Neutral In_Ga (site 2 of 2) in InGa3Al2N6 (indium gallium aluminum nitride) [C222, #21] (cell size N_atoms = 24) was studied in DD-r2SCANH, where its calculated widest gap near the Fermi level equals 3.447 eV and its calculated gap between filled and empty levels equals 3.447 eV. Au_W in strontium tungstate (SrWO4) [C2/c, #15] (substitution level 1/4) was studied in HSE (remark: doubtful), where its calculated widest gap near the Fermi level equals 1.476 eV. Within LDA, KNa2YCl6 (potassium sodium yttrium chloride) [R3, #146] is found to have a calculated widest gap near the Fermi level of 5.128 eV and a calculated gap between filled and empty levels of 5.128 eV. Within HSE, Pt_Rh in Rb2K2RhO4 (rubidium potassium rhodium oxide) [C2/m, #12] (substitution level 1/4) (remark: doubtful) is found to have a calculated widest gap near the Fermi level of 1.208 eV. Cu2HgSiS4 [Pmn2_1, #31] was studied in HSE, where its calculated widest gap near the Fermi level equals 1.660 eV and its calculated gap between filled and empty levels equals 1.660 eV. Within r2SCAN+D3(BJ)-ATM+SOC, S_N (site 2 of 3) in YWN3 (yttrium tungsten nitride) [Pm, #6] (substitution level 1/21) is found to have a calculated widest gap near the Fermi level of 0.759 eV and a calculated gap between filled and empty levels of 0.000 eV. Within HSE, Fe substituting for Si in Mg2GeSiN4 [Pmn21] (1 in 4) is found to have a calculated widest gap near the Fermi level of 1.699 eV, a calculated gap between filled and empty levels of 1.254 eV, a net spin moment of the cell of 4 μB and a largest spin moment on one atom of 3.307 μB. CaCu2SiS4 [I-42m, #121] was studied in mBJ, where its calculated widest gap near the Fermi level equals 2.287 eV and its calculated gap between filled and empty levels equals 2.287 eV. Within TASK, CdSnPSb [P1, #1] is found to have a calculated widest gap near the Fermi level of 0.614 eV and a calculated gap between filled and empty levels of 0.614 eV. Within HSE, S_O in Ba2LaRuO6 (barium lanthanum ruthenium oxide) [R-3, #148] (substitution level 1/18) (remark: not the ground state) is found to have a calculated widest gap near the Fermi level of 1.797 eV, a calculated gap between filled and empty levels of 1.797 eV, a net spin moment of the cell of 9 μB and a largest spin moment on one atom of 1.880 μB. ordered In0.125Al0.875P0.625As0.375 [Cm, #8] was studied in LDA, where its calculated widest gap near the Fermi level equals 1.277 eV and its calculated gap between filled and empty levels equals 1.277 eV. Within HISS, Mn_Sb (3-fold site) in Sb2AsS2 [C2/m, #12] (substitution level 1/12) is found to have a calculated widest gap near the Fermi level of 0.424 eV, a calculated gap between filled and empty levels of 0.424 eV, a net spin moment of the cell of 4 μB and a largest spin moment on one atom of 4.414 μB. Neutral V_O (site 8 of 8) in ordered Mg0.25Cd0.125Zn0.625O [R3m, #160] (cell size N_atoms = 48) was studied in DSH, where its calculated widest gap near the Fermi level equals 2.859 eV and its calculated gap between filled and empty levels equals 2.859 eV. silicon carbide (SiC) [P3m1, #156] was studied in LAK, where its calculated widest gap near the Fermi level equals 2.569 eV and its calculated gap between filled and empty levels equals 2.569 eV. In experiments on SiC (6H, P63mc), the band gap is 3.02 eV (298 K). Within r²SCAN, Na_Mg in Ba2MgAl2As4 (barium magnesium aluminum arsenide) [P-1, #2] (substitution level 1/4) is found to have a calculated widest gap near the Fermi level of 0.486 eV and a calculated gap between filled and empty levels of 0.000 eV. Neutral Zn_Mg in MgZnSiO4 [Pmc2_1, #26] (cell size N_atoms = 28) was studied in r²SCAN, where its calculated widest gap near the Fermi level equals 3.958 eV and its calculated gap between filled and empty levels equals 3.958 eV. Within evGW0@r2SCAN, a neutral P vacancy (site 5 of 5) in Ba2P7I [P21/m] (40-atom cell) is found to have a calculated widest gap near the Fermi level of 1.442 eV and a calculated gap between filled and empty levels of 1.442 eV. Within HSE, Se_S (site 2 of 3) in ordered Mg0.2Cd0.8S [I-4m2, #119] (substitution level 1/15) is found to have a calculated widest gap near the Fermi level of 2.383 eV and a calculated gap between filled and empty levels of 2.383 eV. Within HSE, O_P (next to 3 Ca and 4 Zn) in Ca2Zn2P3 (calcium zinc phosphide) [P-1, #2] (substitution level 1/12) (remark: doubtful: a missing or small moment may come from starting with too little spin, or none) is found to have a calculated widest gap near the Fermi level of 0.334 eV, a calculated gap between filled and empty levels of 0.000 eV, a net spin moment of the cell of 0.000 μB and a largest spin moment on one atom of 0.000 μB. Within HSE, neutral V_Se (site 1 of 3) in ordered Cd0.75Zn0.25Se0.75Te0.25 [Pmm2, #25] (cell size N_atoms = 32) is found to have a calculated widest gap near the Fermi level of 1.875 eV and a calculated gap between filled and empty levels of 1.875 eV. Within GW (G0W0 from r2SCAN), Si_O in delafossite YCuO2 [R-3m, #166] (doped with 6.25% silicon) is found to have a calculated widest gap near the Fermi level of 1.039 eV and a calculated gap between filled and empty levels of 1.039 eV. When undoped YCuO2 (phase not stated) is measured, the optical gap is 3.5 eV. Within rVV10, Sr2TeBr2 [R-3m, #166] is found to have a calculated widest gap near the Fermi level of 2.663 eV and a calculated gap between filled and empty levels of 2.663 eV. Ti5Pt4NiGe5 (titanium platinum nickel germanide) [Cm, #8] was studied in r²SCAN, where its calculated widest gap near the Fermi level equals 0.918 eV and its calculated gap between filled and empty levels equals 0.918 eV. Within HSE, Si_P (site 3 of 4) in Ga4Al3P7 (gallium aluminum phosphide) [I-4m2, #119] (doped with 7.14% silicon) is found to have a calculated widest gap near the Fermi level of 1.704 eV and a calculated gap between filled and empty levels of 0.000 eV.